Calculated properties

At the r2SCAN+U level, Ni3O4 in Pbam shows a density of 6.05 g/cm³.
According to r2SCAN+rVV10, cubic K2LiRhCl6 (potassium lithium rhodium chloride) in Fm-3m, No. 225 has a density of 2.92 g/cm³, an energy above competing phases of 30 meV/atom and a cohesive energy of 3.43 eV/atom.
According to r2SCAN+rVV10, Pm4S3 in R-3m has a density of 6.31 g/cm³, an energy above competing phases of 25 meV/atom and a states at Fermi level of 0.54 per eV per atom.
According to r²SCAN, tetragonal LiMn2CuAs2 (lithium manganese copper arsenide) in P4222, No. 93 has a density of 5.38 g/cm³ and a cohesive energy of 3.37 eV/atom.